Computed values

With HISS, we obtain for Cs3F2Cl(10-10) (space group P-3m1) (15.2 Å film) a computed energy band gap of 5.94 eV.
With HSE06, we obtain for Al3InP2As2 (space group Amm2) a computed energy band gap of 1.64 eV.
Calculations on the (010) surface of Ga4AlP3Sb2 (space group Cm) (6.1 Å film) with PBEsol (remark: doubtful: the gap is so narrow that the bands may be crossed or inverted) yield a computed energy band gap of 0.11 eV.
With HSE06, we obtain for RuV3(110) (space group Fm-3m) (8.4 Å film) a computed energy band gap of 0.00 eV.